Calculated properties

The reaction Ru(C5H5)(CO)2* + H2 → RuH(C5H5)(CO)2* + H* (with that H on an atom that held the fragment) on β-Si3N4(0001) with 6.0 OH and 6.0 NH per nm², carrying the product of O-H* + RuCpEt(CO)2 → O-Ru(C5H5)(CO)2* + C2H6 (10 Pa gas pressure, 1.50 nm² cell) was studied in transition-state theory on r2SCAN+rVV10 (remark: not checked against measurements; a by-product's leaving isn't counted; a product has no bond to the surface, and might desorb; other bonds change too; the slab has a lower form), where its lg(r_net / s⁻¹) per site, competing pathways excluded, T = 150 °C equals -13.5, its lg(r_net / s⁻¹) per site, competing pathways excluded, T = 250 °C equals -10.3, its lg(r_net / s⁻¹) per site, competing pathways excluded, T = 350 °C equals -8.1 and its lg(r_net / s⁻¹) per site, competing pathways excluded, T = 450 °C equals -6.6. Within transition-state theory on r2SCAN+rVV10, the reaction RuCpEt(CO)2 → Ru(C5H5)(CO)2* + Et* (RuCpEt(CO)2 = dicarbonyl(cyclopentadienyl)(ethyl)ruthenium) at a full inhibitor layer of bis(dimethylamino)dimethylsilane (bound by SiMe2(NMe2)2 → SiC4H12N* + C2H6N*; 1.1 per nm²), less one molecule per cell, on clean TiN (100) facet (10 Pa gas pressure, 1.78 nm² cell) (remark: not checked against measurements; its electronic state is in doubt; the product can fall back, so it assumes a further step that takes 1 s; with estimated vibrations) is found to have a lg(r_net / s⁻¹) per site, competing pathways excluded, T = 150 °C of 3.6, a lg(r_net / s⁻¹) per site, competing pathways excluded, T = 250 °C of 2.9 and a lg(r_net / s⁻¹) per site, competing pathways excluded, T = 350 °C of 1.3. Within transition-state theory on optB88-vdW//r2SCAN+rVV10, the reaction [C5H14NSi]* + Hf(MeCp)2Me2 → Me* + [C5H14NSi]Hf(MeCp)2Me* (Hf(MeCp)2Me2 = dimethylbis(methylcyclopentadienyl)hafnium) at a full inhibitor layer of (dimethylamino)trimethylsilane (bound by SiMe3(NMe2) → SiC5H14N* + ½ H2; 1.9 per nm²) on bare Ru(0001) slab (10 Pa gas pressure, 1.57 nm² cell) (remark: not checked against measurements; from a constrained structure, not a true saddle; the product can fall back, so it assumes a further step that takes 1 s; the top may be a constrained point on the way into the layer; with estimated vibrations) is found to have a lg(r_net / s⁻¹) per site, competing pathways excluded, T = 150 °C of -12.1, a lg(r_net / s⁻¹) per site, competing pathways excluded, T = 250 °C of -12.7 and a lg(r_net / s⁻¹) per site, competing pathways excluded, T = 350 °C of -13.0. The reaction [C7H5O2]* + MoCl5 → Cl* + [C7H5O2]MoCl4* at a full inhibitor layer of benzoic acid (bound by PhCOOH → C7H5O2* + ½ H2; 2.0 per nm²) on bare W(110) slab (10 Pa gas pressure, 1.48 nm² cell) was studied in transition-state theory on r2SCAN+rVV10 (remark: not checked against measurements; from a constrained structure, not a true saddle; the product can fall back, so it assumes a further step that takes 1 s; with estimated vibrations), where its lg(r_net / s⁻¹) per site, competing pathways excluded, T = 250 °C equals -0.8, its lg(r_net / s⁻¹) per site, competing pathways excluded, T = 400 °C equals -1.1 and its lg(r_net / s⁻¹) per site, competing pathways excluded, T = 550 °C equals -3.3. Within transition-state theory on r2SCAN+rVV10, the reaction Ru(dmbd)(CO)3 → RuC9H10O3* (in which the surface's O-H bond parts; Ru(dmbd)(CO)3 = tricarbonyl(2,3-dimethylbutadiene)ruthenium) on (-111) facet of monoclinic HfO2 bearing 2.3 terminal and 2.3 bridging hydroxyl (OH) groups per square nanometer (10 Pa gas pressure, 1.31 nm² cell) (remark: this method missed its lab check on sticking probabilities; the product can fall back, so it assumes a further step that takes 1 s) is found to have a lg(r_net / s⁻¹) per site, competing pathways excluded, T = 150 °C of -4.1, a lg(r_net / s⁻¹) per site, competing pathways excluded, T = 250 °C of -6.5, a lg(r_net / s⁻¹) per site, competing pathways excluded, T = 350 °C of -8.1 and a lg(r_net / s⁻¹) per site, competing pathways excluded, T = 450 °C of -9.2. The reaction HfCl4 → HfCl3* + Cl* at a full inhibitor layer of ethanol (bound by EtOH → C2H5O* + ½ H2; 4.7 per nm²) on bare Cu(111) slab (10 Pa gas pressure, 1.48 nm² cell) was studied in transition-state theory on optB88-vdW//r2SCAN+rVV10 (remark: not checked against measurements; an inhibitor lifts off the surface, over an unknown barrier; from a constrained structure, not a true saddle; includes a rearrangement of the surface; the inhibitors move aside, over an unknown barrier; the top may be a constrained point on the way into the layer; with estimated vibrations), where its lg(r_net / s⁻¹) per site, competing pathways excluded, T = 150 °C equals -0.3, its lg(r_net / s⁻¹) per site, competing pathways excluded, T = 250 °C equals -0.2 and its lg(r_net / s⁻¹) per site, competing pathways excluded, T = 350 °C equals -0.1. Within transition-state theory on HSE06-D3(BJ)//r2SCAN+rVV10, the reaction O-H* + Ir(MeCp)(chd) → O-Ir(chd)* + MeCpH (Ir(MeCp)(chd) = (1,3-cyclohexadiene)(methylcyclopentadienyl)iridium) on amorphous SiO2 with 4.1 OH per 100 Å² of surface (10 Pa gas pressure, 1.45 nm² cell) (remark: r2SCAN+rVV10 missed its lab check on sticking probabilities; a lower path may exist; one patch of a glass that a learned potential made; the slab has a lower form) is found to have a lg(r_net / s⁻¹) per site, competing pathways excluded, T = 150 °C of -10.1, a lg(r_net / s⁻¹) per site, competing pathways excluded, T = 250 °C of -8.3, a lg(r_net / s⁻¹) per site, competing pathways excluded, T = 350 °C of -7.1 and a lg(r_net / s⁻¹) per site, competing pathways excluded, T = 450 °C of -6.2. The reaction Ru(EtCp)2 → C14H17Ru* + H* (by C-H scission; Ru(EtCp)2 = bis(ethylcyclopentadienyl)ruthenium) at a full inhibitor layer of butanethiol (bound by BuSH + OH* → C4H9S* + H2O; 4.1 per nm²) on amorphous MoO3 with an OH density of 4.1 nm⁻², as a model of native Mo oxide (10 Pa gas pressure, 1.46 nm² cell) was studied in transition-state theory on rev-vdW-DF2//r2SCAN+rVV10 (remark: not checked against measurements; a higher saddle may lie on the way; a surface atom is drawn up, over an unknown barrier; from a constrained structure, not a true saddle; its electronic state is in doubt; one patch of a glass that a learned potential made; the product can fall back, so it assumes a further step that takes 1 s; with estimated vibrations), where its lg(r_net / s⁻¹) per site, competing pathways excluded, T = 150 °C equals -25.5, its lg(r_net / s⁻¹) per site, competing pathways excluded, T = 250 °C equals -23.3 and its lg(r_net / s⁻¹) per site, competing pathways excluded, T = 350 °C equals -21.7. Within transition-state theory on rev-vdW-DF2//r2SCAN+rVV10, the reaction HfCp(NMe2)3 → Hf(NMe2)3* + C5H5* (HfCp(NMe2)3 = (cyclopentadienyl)tris(dimethylamido)hafnium) on bare Pt(111) slab (10 Pa gas pressure, 1.07 nm² cell) (remark: this method missed its lab check on sticking probabilities; a lower path may exist; crowded by its periodic images; its electronic state is in doubt; with estimated vibrations) is found to have a lg(r_net / s⁻¹) per site, competing pathways excluded, T = 150 °C of 0.6, a lg(r_net / s⁻¹) per site, competing pathways excluded, T = 250 °C of 3.1, a lg(r_net / s⁻¹) per site, competing pathways excluded, T = 350 °C of 4.0 and a lg(r_net / s⁻¹) per site, competing pathways excluded, T = 450 °C of 3.8. Within transition-state theory on optB88-vdW//r2SCAN+rVV10, the reaction O-H* + Hf(NMe2)4 → O-Hf(NMe2)3* + HNMe2 (Hf(NMe2)4 = tetrakis(dimethylamido)hafnium) at a full inhibitor layer of (dimethylamino)trimethylsilane (bound by SiMe3(NMe2) + H* → SiC3H9* + C2H7N; 2.8 per nm²), less one molecule per cell, on hydroxylated w-ZnO(0001) with 5.6 bridging OH nm⁻² (10 Pa gas pressure, 1.44 nm² cell) (remark: not checked against measurements; other bonds change too; the polar slab has an unscreened field; with estimated vibrations) is found to have a lg(r_net / s⁻¹) per site, competing pathways excluded, T = 150 °C of 4.1, a lg(r_net / s⁻¹) per site, competing pathways excluded, T = 250 °C of 3.4 and a lg(r_net / s⁻¹) per site, competing pathways excluded, T = 350 °C of 1.7. Within transition-state theory on optB88-vdW//r2SCAN+rVV10, the reaction MoO2Cl2 → MoO2Cl* + Cl* at a full inhibitor layer of iodoethane (bound by EtI → C2H5* + I*; 2.6 per nm²) on bare Mo(110) slab (10 Pa gas pressure, 1.54 nm² cell) (remark: not checked against measurements; a higher saddle may lie on the way; from a constrained structure, not a true saddle; the inhibitors move aside, over an unknown barrier; with estimated vibrations) is found to have a lg(r_net / s⁻¹) per site, competing pathways excluded, T = 250 °C of 4.2, a lg(r_net / s⁻¹) per site, competing pathways excluded, T = 400 °C of 3.7 and a lg(r_net / s⁻¹) per site, competing pathways excluded, T = 550 °C of 3.1. The reaction Si-H* + Ru(EtCp)2 → Si-Ru(EtCp)* + EtCpH (Ru(EtCp)2 = bis(ethylcyclopentadienyl)ruthenium) at a full inhibitor layer of butanethiol (bound by BuSH + NH2* → C4H9S* + NH3; 3.4 per nm²), less one molecule per cell, on NH2/H-terminated Si(100)-(2×1) (one of each per dimer, all NH2 on the same side of the dimer row) (10 Pa gas pressure, 1.18 nm² cell) was studied in transition-state theory on r2SCAN+rVV10 (remark: not checked against measurements; a spectator ligand has slipped on or left its metal; an unconfirmed saddle; crowded by its periodic images; its electronic state is in doubt; the separated products may be too high; with estimated vibrations), where its lg(r_net / s⁻¹) per site, competing pathways excluded, T = 150 °C equals -20.2, its lg(r_net / s⁻¹) per site, competing pathways excluded, T = 250 °C equals -17.0 and its lg(r_net / s⁻¹) per site, competing pathways excluded, T = 350 °C equals -14.7.